compound, symmetry, functional, result
PbCa₃S₄, Cmmm, r²SCAN, high-frequency dielectric constant ε_∞ (r2SCAN) 5.62
Rb2BiS2F, P-3m1, PBE0, electronic band gap at the PBE0 level 2.85 eV